Q: What does r2SCAN give for CaMg3In4 in P4/mmm?
A: The mean Bader charge (Ca) is 1.28 e, the mean Bader charge (Mg) is 1.41 e and the mean Bader charge (In) is -1.38 e.

Task: estimate the r2SCAN+rVV10 result for Cs3AsBr6 in P21/c.
Answer: mean Bader charge (Cs) 0.85 e, mean Bader charge (As) 1.09 e and mean Bader charge (Br) -0.61 e

Q: What does r2SCAN+rVV10 give for In2Sb2O5Cl2 in P-1?
A: The mean Bader charge (In) is 1.97 e, the mean Bader charge (Sb) is 1.92 e, the mean Bader charge (O) is -1.28 e and the mean Bader charge (Cl) is -0.68 e.

Q: What does r2SCAN give for Sn2GaAu6 in C2/m, monoclinic?
A: The mean Bader charge (Au) is -0.40 e, the mean Bader charge (Ga) is 0.78 e and the mean Bader charge (Sn) is 0.80 e.

Q: What does r2SCAN give for Hf4SiC2S in P-6m2, hexagonal?
A: The mean Bader charge (Hf) is 1.79 e, the mean Bader charge (Si) is -1.23 e, the mean Bader charge (C) is -2.24 e and the mean Bader charge (S) is -1.42 e.

Q: What does r2SCAN give for GaNb4SiC2 in P-6m2, hexagonal?
A: The mean Bader charge (Nb) is 1.32 e, the mean Bader charge (Ga) is -0.70 e, the mean Bader charge (Si) is -0.90 e and the mean Bader charge (C) is -1.85 e.

Q: What does r2SCAN+rVV10 give for C14H2F10N2 in P2_1/c, monoclinic?
A: The mean Bader charge (C) is 0.57 e, the mean Bader charge (H) is 0.12 e, the mean Bader charge (N) is -0.80 e and the mean Bader charge (F) is -0.66 e.

Task: estimate the r2SCAN result for ZnKP3O9 in R3, rhombohedral.
Answer: mean Bader charge (K) 0.91 e, mean Bader charge (Zn) 1.49 e, mean Bader charge (P) 3.86 e and mean Bader charge (O) -1.55 e

Q: What does r2SCAN give for SrAl2S4 (strontium thioaluminate) in Cccm, orthorhombic?
A: The mean Bader charge (Sr) is 1.60 e, the mean Bader charge (Al) is 2.35 e and the mean Bader charge (S) is -1.58 e.

Q: What does r2SCAN give for HfZr2B6 in P6/mmm?
A: The mean Bader charge (Hf) is 1.68 e, the mean Bader charge (Zr) is 1.64 e and the mean Bader charge (B) is -0.83 e.

Task: estimate the r2SCAN result for Nb14MoRh in P4/mmm.
Answer: mean Bader charge (Nb) 0.16 e, mean Bader charge (Mo) -0.69 e and mean Bader charge (Rh) -1.50 e

Q: What does r2SCAN give for Pd6Ba2SiP in R-3m, rhombohedral?
A: The mean Bader charge (Ba) is 1.32 e, the mean Bader charge (Pd) is -0.47 e, the mean Bader charge (Si) is 0.55 e and the mean Bader charge (P) is -0.35 e.

Q: What does r2SCAN give for Sn3Ni2Sc2 in Cmcm, orthorhombic?
A: The mean Bader charge (Sc) is 1.50 e, the mean Bader charge (Ni) is -0.57 e and the mean Bader charge (Sn) is -0.61 e.

Task: estimate the r2SCAN+rVV10 result for EuKGeSe4 in P2_1/m, monoclinic.
Answer: mean Bader charge (K) 0.83 e, mean Bader charge (Eu) 1.63 e, mean Bader charge (Ge) 0.98 e and mean Bader charge (Se) -0.86 e

Task: estimate the r2SCAN result for Y8C3OSe4 in R-3m, rhombohedral.
Answer: mean Bader charge (Y) 1.81 e, mean Bader charge (C) -2.35 e, mean Bader charge (O) -1.56 e and mean Bader charge (Se) -1.46 e

Task: estimate the r2SCAN result for Ga4Cu3RhCa2 in P-4m2, tetragonal.
Answer: mean Bader charge (Ca) 1.40 e, mean Bader charge (Rh) -0.83 e, mean Bader charge (Cu) -0.51 e and mean Bader charge (Ga) -0.11 e

Task: estimate the r2SCAN result for Ga4Ru2CoY in R-3m, rhombohedral.
Answer: mean Bader charge (Y) 1.71 e, mean Bader charge (Co) -0.17 e, mean Bader charge (Ru) -0.97 e and mean Bader charge (Ga) 0.10 e

Q: What does r2SCAN give for Fe2Mn in Immm, orthorhombic?
A: The mean Bader charge (Mn) is 0.24 e and the mean Bader charge (Fe) is -0.12 e.

Task: estimate the r2SCAN result for InAu4GeSb2 in Fmmm, orthorhombic.
Answer: mean Bader charge (Au) -0.60 e, mean Bader charge (In) 0.78 e, mean Bader charge (Ge) 0.47 e and mean Bader charge (Sb) 0.58 e

Q: What does r2SCAN+U give for MoCu3La4O12 in P2_1/m, monoclinic?
A: The mean Bader charge (La) is 2.20 e, the mean Bader charge (Cu) is 1.12 e, the mean Bader charge (Mo) is 2.79 e and the mean Bader charge (O) is -1.24 e.

Task: estimate the r2SCAN result for K2AlF5 (potassium pentafluoroaluminate) in P4/mmm, tetragonal.
Answer: mean Bader charge (K) 0.91 e, mean Bader charge (Al) 2.63 e and mean Bader charge (F) -0.89 e

Q: What does r2SCAN+rVV10 give for InY3Se6 in Cmc2_1, orthorhombic?
A: The mean Bader charge (Y) is 1.97 e, the mean Bader charge (In) is 1.13 e and the mean Bader charge (Se) is -1.17 e.

Q: What does r2SCAN+rVV10 give for TeSe3O in P1, triclinic?
A: The mean Bader charge (Te) is 1.60 e, the mean Bader charge (Se) is -0.14 e and the mean Bader charge (O) is -1.19 e.

Q: What does r2SCAN give for Mg3WO6 in R-3?
A: The mean Bader charge (Mg) is 1.77 e, the mean Bader charge (W) is 3.18 e and the mean Bader charge (O) is -1.41 e.